* interstitially O-doped (111) twin boundary in MnP-type NiSi, solute concentration per unit boundary area: 0.88 nm⁻²: r2SCAN meta-GGA closest O-Si approach 1.65 Å, closest O-Ni approach 1.99 Å, oxygen solute charge by Bader partitioning -1.68 e, normal expansion relative to the clean grain boundary 0.11 Å